Within r2SCAN molecular dynamics, the recoil ejection of CH3 from the surface of amorphous SiO2 with 2.1 OSiMe3 and 2.1 OH per nm² (4.962 eV of recoil energy imparted along the outward normal to the entire CH3 moiety, attached via 1 C–Si bond with its C lying 0.92 Å beneath the topmost atom, 1.45 nm² simulation cell, 0 K, single run) (remark: a learned potential made the glass) is found to have a magnetic moment summed over the atomic spheres of the CH3 at 6.7 fs of 0.00 Bohr magnetons, a magnetic moment summed over the atomic spheres of the CH3 at 14.48 fs of 0.00 Bohr magnetons, a magnetic moment summed over the atomic spheres of the CH3 at 25.83 fs of 0.00 Bohr magnetons, a magnetic moment summed over the atomic spheres of the CH3 at 40.74 fs of 0.37 Bohr magnetons and a magnetic moment summed over the atomic spheres of the CH3 at 63.24 fs of 0.42 Bohr magnetons.